Calculated properties

Task: estimate the DFT (r2SCAN) result for YNbO₃ (space group Pca2₁, no. 29).
Answer: ρ 5.98 g/cm^3, formation energy ΔEcp relative to the most competing phases -29 meV/atom and cohesive energy Ec 7.13 eV/atom

Task: estimate the r2SCAN+rVV10 result for Si2CO2 (space group R3m).
Answer: atomic volume 9.7 Å³ per atom

Task: estimate the r2SCAN+U result for Mo₂SbO₆ (space group P4₂/mnm, no. 136).
Answer: atomic volume 11.8 Å³ per atom

Q: What does DFT (r2SCAN) give for NaLi₄Sc₆Cr₃O₆(CO₃)₁₀ (space group P1̄, no. 2)?
A: The maximum atomic magnetic moment μ_max is 2.31 Bohr magnetons, the net magnetization is 0.00 T and the energy change from FM to the most stable non-FM ordering is -168 meV per magnetic atom.